Calculated properties

DFT (r2SCAN) run on MgZnO2 [Pmc21], (110) surface, ending in MgZnO2 over MgZnO2 finished: E_surf = 1.30 J/m^2
DFT (r2SCAN) run on La3FeSiS7 [P63], (11-20) surface, ending in La over La and S finished: E_surf = 0.86 J/m^2
DFT (r2SCAN) run on CuAl (20-1) [C2/m, #12], top layer Al, then Cu finished: E_surf = 1.52 J/m^2
r²SCAN+U run on Ni9O10 [P-1], (2-21) surface, ending in O over Ni9O8 finished: E_surf = 1.13 J/m^2
DFT (r2SCAN) run on Sc5As4Se (011) [Immm, #71], top layer half a plane of Se, then Sc finished: E_surf = 0.93 J/m^2
r²SCAN+rVV10 run on cubic Cs2AgBiBr6 (100), top layer half a plane of Cs2Br2, then AgBiBr4 finished: E_surf = 0.29 J/m^2
DFT (r2SCAN) run on Hf2NbSb (100) [P4/mmm, #123], top layer half a plane of NbSb, then 2 Hf finished: E_surf = 1.92 J/m^2
DFT (r2SCAN) run on CaTe2O5 (100) [P21/c, #14], top layer O, then Te finished: E_surf = 0.33 J/m^2
r²SCAN+U run on NiHfF6 [Fm-3m], (210) surface, ending in F (out of NiHfF4) over half a plane of F, NiHfF3 (out of NiHfF4) and 2 F finished: E_surf = 0.65 J/m^2
r²SCAN+U run on NaMn2H2Si3BO11 (01-1) [P-1, #2], top layer O, then H (out of HO), O, H, O (out of HO) and SiO finished: E_surf = 0.82 J/m^2
DFT (r2SCAN) run on Ir3Ge7 (100) [Im-3m, #229], top layer half a plane of Ge, then IrGe4 finished: E_surf = 1.24 J/m^2
DFT (r2SCAN) run on Ba3Zn4Si2 [C2/m], (20-1) surface, ending in Zn over Ba finished: E_surf = 0.76 J/m^2
DFT (r2SCAN) run on Ba2Mg17 (01-12) [R-3m, #166], top layer half a plane of Mg, then Ba finished: E_surf = 0.77 J/m^2
DFT (r2SCAN) run on V2FeGe (100) [Ama2, #40], top layer half a plane of V, then VFeGe finished: E_surf = 2.20 J/m^2
r²SCAN+rVV10 run on C2H10CdCl4N2 (001) [P21/c, #14], top layer HCl, then H finished: E_surf = 0.28 J/m^2
DFT (r2SCAN) run on V4MoSb4 (100) [I4/m, #87], top layer Sb, then V finished: E_surf = 0.74 J/m^2